Computed values

Tl2PbSe3 (P-1, no. 2), with the lattice vectors of Tl2GeSe3 | GGA-PBEsol | density of electronic states g(E) within roughly 0.4 eV on either side of the Fermi level 0.273 states/eV per atom
LaPdPtGe2 (C2, no. 5) | HSE06 hybrid DFT | density of electronic states g(E) within roughly 0.4 eV on either side of the Fermi level 0.399 states/eV per atom